Computed values

Task: estimate the rev-vdW-DF2 result for Ti(OMe)4 adsorbed on bare RuAl(110) (1.00 intact molecules per nm²).
Answer: closest bonding distance of adsorbate Ti to surface Ru 2.40 Å